DFT results

1. rhombohedral TaC in No. 166: r²SCAN ρ 13.98 g cm⁻³, ΔE vs. competing phases 158 meV atom⁻¹, crystal binding energy relative to isolated atoms 8.32 eV per atom, DOS at the Fermi level 0.37 per eV per atom [experiment: TaC (B1, Fm-3m): cohesive energy 1635 kJ/mol; TaC (Fm-3m): density 14.3 g/cm³ (298 K)]
2. orthorhombic La$_{3}$InPo$_{6}$ in No. 36: r²SCAN ρ 7.40 g cm⁻³, ΔE vs. competing phases 39 meV atom⁻¹, crystal binding energy relative to isolated atoms 3.94 eV per atom
3. monoclinic CuCdGe$_{3}$As$_{5}$ in No. 9: r2SCAN+rVV10 ρ 5.56 g cm⁻³, ΔE vs. competing phases 9 meV atom⁻¹, crystal binding energy relative to isolated atoms 3.37 eV per atom
4. tetragonal BaAgCuSiTe$_{4}$ in No. 82: r²SCAN ρ 5.66 g cm⁻³, ΔE vs. competing phases 54 meV atom⁻¹, crystal binding energy relative to isolated atoms 3.41 eV per atom
5. Sn2Te3 in R-3m: r2SCAN+rVV10 ρ 6.50 g cm⁻³, ΔE vs. competing phases 0 meV atom⁻¹, crystal binding energy relative to isolated atoms 3.12 eV per atom, DOS at the Fermi level 0.45 per eV per atom
6. rhombohedral Tm$_{6}$BiO$_{12}$ in No. 148: r²SCAN ρ 9.33 g cm⁻³, ΔE vs. competing phases 15 meV atom⁻¹, DOS at the Fermi level 0.42 per eV per atom
7. cubic LiMgPtCd in No. 216: r2SCAN+rVV10 ρ 8.55 g cm⁻³, crystal binding energy relative to isolated atoms 3.27 eV per atom, DOS at the Fermi level 0.327 per eV per atom
8. tetragonal CaMg$_{2}$ in No. 139: r²SCAN ρ 1.75 g cm⁻³, crystal binding energy relative to isolated atoms 1.89 eV per atom, DOS at the Fermi level 0.471 per eV per atom
9. tetragonal Ba$_{3}$Zr$_{2}$O$_{7}$ in No. 139: r²SCAN ρ 6.08 g cm⁻³, ΔE vs. competing phases -1 meV atom⁻¹, crystal binding energy relative to isolated atoms 6.59 eV per atom
10. hexagonal perovskite Ba$_{5}$Nb$_{4}$O$_{15}$: r²SCAN ρ 6.24 g cm⁻³, ΔE vs. competing phases -42 meV atom⁻¹, crystal binding energy relative to isolated atoms 6.48 eV per atom
11. trigonal Li$_{2}$Ag$_{2}$ScTe$_{4}$ in No. 164: optB86b-vdW ρ 5.85 g cm⁻³, ΔE vs. competing phases 47 meV atom⁻¹, DOS at the Fermi level 0.37 per eV per atom
12. hexagonal Sr$_{2}$AuSi$_{3}$ in No. 191: revTPSS ρ 5.45 g cm⁻³, DOS at the Fermi level 0.28 per eV per atom